Simulation summary

We ran r2SCAN (VASP) on manganese on an indium site at a coherent twin boundary (CTB) on (111) in indium monophosphide (space group F-43m, no. 216) (rotational twin, defect charge q = -1) (remark: a relaxation didn't converge) and found that its magnetic moment of Mn (on the site nearest the fault plane) is 4.24 μB and its magnetic moment of Mn (far from the fault) is 4.23 μB.